We ran r²SCAN on the 90 O atoms in amorphous In-Zn oxide (In:Zn = 1:1) (defect-free, quenched sample 2) (remark: not checked against measurements; a learned potential made the glass) and found that its mean initial-state O 1s binding-energy shift (of the 20 bonded to 1 In and 3 Zn, relative to the mean of all) is 0.02 eV.
When the reaction Al(Me-amd)I* → AlI* + Me-amd* on Al/Ir-terminated IrAl(110) (Me-amd: N,N'-dimethylacetamidinate) is calculated with rev-vdW-DF2 (remark: this method puts whole depositions too far uphill), the reaction energy (each species adsorbed separately) is 0.36 eV.
We ran r2SCAN ΔSCF on HSE06 geometries on an O atom (bonded to 2 Hf at 2.05 to 2.13 Å and 1 Zr at 2.13 Å; 2.7 Å from the defect's centre; 5.6 Å into the orthorhombic Hf0.5Zr0.5O2 from the interface) at an O vacancy (charge 0; 3.0 Å into the orthorhombic Hf0.5Zr0.5O2 from the interface) in a stack of orthorhombic Hf0.5Zr0.5O2(100) on amorphous SiO2 (remark: atoms' shifts narrowly missed their lab check; one small model of the interface; the alloy is an ordered stand-in) and found that its core-level O 1s binding-energy shift (relative to the mean line inside the orthorhombic Hf0.5Zr0.5O2 without the defect) is -0.07 eV.
We ran r2SCAN + Boltzmann transport with a constant relaxation time on YAg [Pm-3m] (r2SCAN structure) (remark: this method missed its lab check on Hall coefficients for a constant mean free path) and found that its ordinary weak-field Hall coefficient at 295 K (negative if electron-like) is 1.00 ×10⁻¹⁰ m³/C.
When an O atom (bonded to 3 In and 1 Zn at 2.07 to 2.21 Å) in amorphous In-Ga-Zn oxide (In:Ga:Zn = 5:1:3) (defect-free, quenched sample 2) is calculated with LAK on r2SCAN geometries (remark: such values missed their lab check; a learned potential made the glass), the quadrupole coupling C_Q of ¹⁷O is -2.49 MHz.
When Ru in place of one Si atom 0.6 Å below the Si-terminated hexagonal MoSi2(10-11) surface is calculated with rev-vdW-DF2 (remark: this method missed its lab check on pure metals), the substitution energy (Ru taken from solid Ru, Si returned to solid Si) is 1.48 eV and the segregation energy (from the like site 4.5 Å deep, negative if this site is favored) is -0.62 eV.
When a single W adatom on clean TiN(100) is calculated with r2SCAN+rVV10 (remark: the program warned about an electronic state), the distance to the nearest N atom (at its lowest site) is 1.89 Å, the height above the clean surface's outermost atom (at its lowest site) is 1.72 Å, the Bader charge (at its lowest site) is -0.21 e and the magnitude of its Hirshfeld spin moment (at its lowest site) is 0.97 μB.
When the reaction between surface-bound ScCl3 and Al that leaves ScCl2 and AlCl adsorbed on an Al3Sc(111) surface terminated by both aluminum and scandium is calculated with optB88-vdW//rev-vdW-DF2 (remark: this method puts whole depositions too far uphill), the reaction energy (each species adsorbed separately) is 0.78 eV.
We ran ωB97M-V//ωB97X-D3(BJ) on the gas-phase ion-pair dissociation e⁻ + GaHFCl → GaFCl⁺ + H⁻ + e⁻ (remark: not checked against measurements) and found that its thermochemical threshold energy at 0 K is 11.18 eV.
We ran PBE0-D3(BJ) on gaseous CH2CCO and found that its C-H distance is 1.09 Å, its shortest C-C distance is 1.290 Å, its longest C-C distance is 1.32 Å and its C-O distance is 1.16 Å.
We ran rev-vdW-DF2 with HSE06 band edges on H on O's site in alpha-Ga2O3 [R-3c] (with the pure elements as reservoirs) (remark: not checked against measurements) and found that its formation energy with Fermi level in mid gap is 3.05 eV and its most stable charge with Fermi level in mid gap is 1 e.
We ran r2SCAN+rVV10 on a P atom (bonded to 3 Ru of the surface) of reacted PH3 (split into P (on Ru) and 3 × H (on Ru)) on bare Ru(0001) (coverage 0.99 per nm²) (remark: other products may be lower) and found that its bond length P-Ru (to the surface) is 2.28 Å and its height above the adsorbate-free surface's top heavy atom is 1.7 Å.
We ran optB88-vdW//rev-vdW-DF2 on the reaction SiClOC(CH3)(CHC(CH3)(O))* → SiOC(CH3)(CHC(CH3)(O))* + Cl* on Si-terminated MnP-type RhSi(011) (axes b < a < c) (remark: the same calculation in rev-vdW-DF2 missed its lab check) and found that its activation barrier from the adsorbed reactant is 0.46 eV.
We ran r2SCAN+rVV10 on the reaction NH2* + aniline → NHPh* + NH3 (surface group's replacement) on amorphous Si2N2O with 1.7 NH2, 3.4 OH and 3.4 NH per nm² (calculated in a cell of 1.18 square nanometers) (remark: not checked against measurements; one patch of a glass that a learned potential made) and found that its adsorption energy before reaction (negative if bound) is -0.87 eV and its reaction energy (from the separated reactants to the separated products, at the best site found) is -0.31 eV.
When the reaction [C5H7O2]* + MoOF4 → F* + [C5H7O2]MoOF3* at a full inhibitor layer of acetylacetone (enol) (bound by Hacac → C5H7O2* + ½ H2; 2.7 per nm²) on bare tungsten(110) (cell footprint 1.48 nm²) is calculated with optB88-vdW//r2SCAN+rVV10 (remark: not checked against measurements; an unconfirmed saddle), the transition-state energy (relative to the separated reactants) is -0.15 eV.
We ran transition-state theory on rev-vdW-DF2//r2SCAN+rVV10 on the reaction O-H* + MoOCl4 → O-MoOCl3* + HCl on disordered RuO2 layer on Ru(0001), with 3.8 OH per nm² (a model of ruthenium's native oxide) (1.57 nm² cell, gas at 10 Pa) (remark: not checked against measurements; its electronic state is in doubt; one patch of a glass that a learned potential made; other bonds change too; with estimated vibrations) and found that its Arrhenius activation energy of desorption of the gaseous product (250 °C) is 0.38 eV and its log10 of the rate constant of desorption of the gaseous product in s⁻¹ (250 °C) is 11.5.
We ran r2SCAN ΔSCF on r2SCAN+rVV10 geometries on a surface Si atom (bonded to 3 N, and to C of the adsorbate; 0.3 Å below the adsorbate-free surface's top heavy atom) beside reacted acetylacetone (enol) (split into C5H7O2 (on N and Si) and H (on N)) on bare (0001) β-Si3N4 (θ = 0.67 nm⁻²) (remark: its lab check passed, but had no case like this; the surface is metastable, as it has a lower form; other products may be lower) and found that its core-level Si 2p3/2 binding energy (from the vacuum level of the adsorbate-free surface, calibrated to one measured line) is 106.98 eV, its core-level Si 2p3/2 binding-energy shift (relative to the substrate's own line) is 0.17 eV, its initial-state part of the Si 2p3/2 shift (relative to the substrate's own line) is 0.21 eV and its final-state (screening) part of the Si 2p3/2 shift (relative to the substrate's own line) is -0.04 eV.
When a C atom (in C9H24HfN3; bonded to 2 H, N and C; one of 3 alike) of the adsorbed product of the step O-H* + Hf(NEtMe)4 → O-Hf(NEtMe)3* + HNEtMe on OH/H-terminated Si(100)-(2×1) (one of each per dimer, all OH on the same side of the dimer row) (θ = 0.85 nm⁻²) is calculated with HSE06 ΔSCF on r2SCAN+rVV10 geometries (remark: its lab check passed, but had no case like this; the product may have lower forms), the core-level C 1s binding energy (from the vacuum level of the adsorbate-free surface, calibrated to one measured line) is 290.11 eV.
We ran CCSD(T)//ωB97X-D3(BJ) on the gas-phase dissociative ionization e⁻ + CuCp → Cu + Cp⁺ + 2 e⁻ (remark: not checked against measurements) and found that its thermochemical threshold energy at 0 K is 11.02 eV.
We ran GGA-PBEsol on Sc-substituted wurtzite AlN (41.7% cation-site substitution) (biaxially strained (+1%) (0001) film, single Al28Sc20N48 SQS, coherent polarization reversal through the layered hexagonal phase) and found that its spontaneous polarization (half the charge switched along c) is 87.4 μC/cm².
We ran HSE on Ag on Ti's site in rutile TiO2 [P42/mnm] (net spin 0 μB at charge -1 and 1 μB at charge -2, in a metastable form at charge -2) (remark: the spin is unsure; a lower electronic state was found; depends on the cell's size; such energies were too low in their lab check) and found that its vertical emission energy if radiative (electron capture at charge -1) is 1.13 eV and its vertical photoionization energy (electron release from charge -2) is 3.27 eV.
When F⁻ formation from gas-phase ZnF by electron attachment with loss of atomic Zn is calculated with PBE0-D3(BJ)//ωB97X-D3(BJ) (remark: not checked against measurements), the thermochemical threshold energy at 0 K is -0.32 eV.
When a Zn atom (bonded to 4 O; 3.98 Å from the defect) at an O vacancy holding two H (charge 0; as two H on metals; the missing O was bonded to 2 Ga and 1 Zn; nearest metals Zn at 1.9 Å, Ga at 1.9 Å, Ga at 2.1 Å, Ga at 3.0 Å and Ga at 3.1 Å) in amorphous In-Ga-Zn oxide (In:Ga:Zn = 1:1:4) is calculated with r²SCAN (remark: not checked against measurements; a learned potential made the glass; includes a lasting rearrangement of the glass; with the core hole its sign may differ), the initial-state Zn 1s binding-energy shift (relative to its element's mean in the defect-free film) is -0.01 eV and the initial-state Zn 1s binding-energy shift (relative to the same atom without the defect) is 0.19 eV.
When the reaction MoO2Cl2 → MoO2Cl* + Cl* at a full inhibitor layer of 1,2,4-triazole (bound by triazole → C2H3N3*; 2.6 per nm²) on bare molybdenum(110) (cell footprint 1.54 nm²) is calculated with r2SCAN+rVV10, the reacting Mo-Cl distance at the transition state (shorter of two) is 2.59 Å and the reacting Mo-Cl distance at the transition state (longer of two) is 3.42 Å.
When a F_O center in cubic Sc2O3 [Ia-3] is calculated with DD-RSH-CAM (remark: a charge may not be stable; the host's gap may be too wide; this method missed its lab check), the transition level above valence band (+1/0) is 6.38 eV, the transition level below conduction band (+1/0) is 0.90 eV, the transition level above valence band (0/-1) is 6.45 eV and the transition level below conduction band (0/-1) is 0.82 eV.
We ran HSE06 on r2SCAN geometries on an interstitial Ga in porous organosilicate glass (SiCOH) (methyl:Si ratio 2:3) (charge state +2, E_F at midgap, averaged over the lowest-energy site of each cell) (remark: not checked against measurements; the glass is a bond-switching model) and found that its solution energy (against a free Ga atom) is 1.80 eV.
When the gas-phase dissociation GeMeF⁻ → GeF + CH3⁻ is calculated with ωB97M-V//ωB97X-D3(BJ) (remark: not checked against measurements), the dissociation energy at 0 K is 3.31 eV.
We ran DFT-LDA on (Ca, Ge)-codoped w-AlN with Ca on 4.17% and Ge on 4.17% of cation sites (zero stress, single Al44Ca2Ge2N48 SQS, monodomain state) (remark: the same calculation in r2SCAN+rVV10 missed its lab check) and found that its piezoelectric constant d33 is 6.4 pm/V, its piezoelectric constant d31 is -2.7 pm/V, its piezoelectric constant d15 is -3.6 pm/V and its piezoelectric constant d33,f of a clamped film (along c) is 4.65 pm/V.
We ran harmonic transition-state theory on optB88-vdW//rev-vdW-DF2 on the elementary step Al(N(CH3)2)3* + RhF6* → Al(N(CH3)2)3F* + RhF5* on RhAl(110) with mixed Al/Rh termination (remark: the same calculation in rev-vdW-DF2 missed its lab check on barriers; the path may rise further; only an estimate, as no saddle converged; further bonds break past the saddle) and found that its log10 of the backward rate constant in s⁻¹ (300 °C, per site at unit coverages) is -19.4.
We ran HSE06 on r2SCAN+rVV10 geometries on the P21/c monoclinic phase of Hf0.5Zr0.5O2 with Ca dopants at 3.12% of cation sites and charge-neutralizing O vacancies at 1.56% of sites (polar-phase (111) in-plane lattice, ε_∥ = +2%, this phase in its lowest-energy epitaxial orientation, single quasirandom Zr16Hf15CaO63 supercell) (remark: not checked against measurements) and found that its calculated band gap (counting any defect levels) is 5.14 eV.
We ran r2SCAN-D4//ωB97X-D3(BJ) on the gas-phase ion-pair formation e⁻ + Si(O)MeCl → Si(O)Me⁺ + Cl⁻ + e⁻ (remark: not checked against measurements) and found that its thermochemical threshold energy at 0 K is 9.20 eV.
When the reaction TiCpCl2* → TiCl2* + (Cp)* on Si-terminated C54-TiSi2(111) is calculated with harmonic transition-state theory on optB88-vdW//rev-vdW-DF2 (remark: the same calculation in rev-vdW-DF2 missed its lab check on barriers; the surface itself rearranges; the saddle is mainly another motion than the bond's breaking), the log10 of the backward rate constant in s⁻¹ (300 °C, per site at unit coverages) is 7.8.